First-principles data

crystal & symmetry & case & theory & remark & result \\
\hline
bare β-Si3N4(0001) & - & F atom (in BF2; bonded to B) of reacted BF3 (split into BF2 (on N and Si) and F (on Si)), coverage 0.67 per nm² & HSE06 ΔSCF on r2SCAN+rVV10 geometries & its lab check passed, but had no case like this; the surface is metastable, as it has a lower form; other products may be lower & F 1s BE (vs. E$_{vac}$ of the adsorbate-free surface, one-point calibration to experiment) 693.74 eV \\
Al(CH3)2Cl adsorbed on Al-terminated Al3Ti(110) precovered with 17.1 Al per nm² & - & 1.4 nm² cell & r2SCAN+rVV10//rev-vdW-DF2 & the same calculation in rev-vdW-DF2 missed its lab check on clean surfaces & E$_{ad}$ (negative = bound) -0.90 eV \\
germanium solute at the Σ11[1$\bar{1}$0](113) symmetrical tilt grain boundary in face-centered cubic copper & - & 0.85 nm² per solute atom & RPBE & only its sign in r2SCAN was checked against measurements & change in ideal work of separation per segregant atom, Rice-Wang thermodynamic model, segregant at its most favourable site on either fracture surface (negative if embrittling) -0.61 eV \\
[RuO(C$_{2}$O$_{4}$)(H$_{2}$O)$_{3}$] in water & - & octahedral, triplet, ligand bound by 2 carboxyl O; ligand, in any protonation state: oxalate & B3LYP-D4/C-PCM with no outer waters & - & O-H bond distance (most positive H) 0.973 angstrom; zero-point energy 277.5 kJ/mol; Ru coordination number 6 \\
the reaction H2O* + I* → HI* + OH* on Mo/Si-terminated tetragonal MoSi2(110) & - & - & RPBE//rev-vdW-DF2 & not checked against measurements & ΔE$_{rxn}$ (species adsorbed separately) 0.95 eV \\
clean (0001) surface of ruthenium & - & gain peak (mostly the symmetric N-H stretch of NH2 bonded to two Ru) in the infrared difference spectrum (after less before, reacting groups only, field normal to the surface, 20 cm-1 line width) of the step N2H4 → NH2* + NH2* (N2H4 dissociates at its N-N bond), computational cell 1.0 nm² in area & r2SCAN+rVV10 & not checked against measurements; the product may have lower forms & increase in infrared intensity per cell (equivalent single line of the same height) 1.3 km/mol \\
hexagonal lanthana & P$\bar{3}$m1 & Fe$_\text{La}$, charge +2, spin 7/2, about Cs symmetry, nucleus: La with 7 O at 2.33 to 2.71 Å, 5.87 Å from the atom with the most spin, mean of 2 alike & DD-PBE0 on HSE06 geometries & - & net spin within the atom's Voronoi cell 0.012 electrons \\
H transfer from adsorbed Mo(N(CH$_{3}$)$_{2}$)4 to the surface to form Mo(CH$_{3}$NCH$_{2}$)(N(CH$_{3}$)$_{2}$)3* + H* on Mo(110) already covered with 14.3 Zn atoms/nm² & - & slab area 1.75 × 10⁻¹⁴ cm² per cell & rev-vdW-DF2 & this method missed its lab check on clean surfaces' barriers; the barrier may be too high, as the path starts above the reactants' lowest state; it binds differently on the clean surface & transition-state destabilization relative to the clean surface, both energies referenced to the gas (positive = less stable) 4.12 eV \\
Mg_Ga substitutional defect near the Al$_{2}$O$_{3}$/GaN(0001) interface & - & in the GaN, 0.6 Å away from interface 1 with Al$_{2}$O$_{3}$, gallium face (0001) & HISS & one site in one model; involves a charge at which the stack's own anions bond to each other; the same calculation in HSE06 missed its lab check & Fermi level position above the GaN VBM where the stable charge state changes between +1 and 0 0.74 eV \\
MgZn3Se4 & P-43m & Cr on Zn's site, an ordered alloy & r2SCAN & - & shortest Cr–Se bond length, q = -1 2.56 angstrom; chromium displacement from the lattice site in the -1 charge state 0.02 angstrom \\
perovskite SrTiO$_{3}$:Na,Nb (1 Na_Sr + 1 Nb_Ti per 8 f.u.) & - & a single quasirandom cell relaxed at zero stress, Cm, a ≤ b ≤ c in the pseudocubic frame, one domain at 0 K, clamped strain & PBEsol & the same calculation in r2SCAN+rVV10 missed its lab check; seems to include a switch that may be irreversible; the cell is polar, so this may be a frozen ferroelectric's response; omits the quantum motion that keeps real SrTiO3 non-polar & effective k value along c over ±1 MV/cm 244; ΔP$_{c}$ at 1 MV/cm (E ∥ c, stiffer sense) 9.18 μC/cm²; electrostatic energy density stored under a c-axis field of 1 MV/cm in the stiffer sense 4.09 J/cm³; induced polarization at 1 MV/cm in the softer direction along the c axis 33.80 μC/cm²; volumetric energy density stored on charging to 1 MV/cm along c with the softer bias polarity 8.53 J/cm³ \\
first-order saddle point on the gas-phase protolysis pathway from BBr$_{3}$ + PH$_{3}$ to BBr$_{2}$PH$_{2}$ + HBr & - & on the S = 0 spin surface & ωB97X-D3(BJ) & - & length of the B-Br bond being cleaved 2.45 angstrom; MBO(B–Br) for the breaking bond 0.53; length of the H-P bond being cleaved 1.73 angstrom; MBO(H–P) for the breaking bond 0.42; r(B–P) for the bond being formed 1.94 angstrom; B–P Mayer bond order (forming bond) 0.99 \\